We ran r²SCAN on As1 Ca1 Pt1 (I4_1md) and found that its interband part of Im ε(ω) at a photon energy of 3 eV is 7.7 and its interband part of Im ε(ω) at a photon energy of 5 eV is 5.8.

We ran r²SCAN on Ag3 Au2 In2 (C2/m) and found that its V/N is 18.8 Å³/atom.

When CaFe2Cl8 (C2/c) is calculated with r2SCAN+U+rVV10, the NN Fe–Cl separation is 2.15 angstrom and the NN Ca–Cl separation is 2.72 angstrom.

When KCuHfS3 (Cmcm) is calculated with r²SCAN, the elastic tensor component C44 is 12.6 GPa, the elastic tensor component C55 is 37.2 GPa and the elastic tensor component C66 is 23.6 GPa.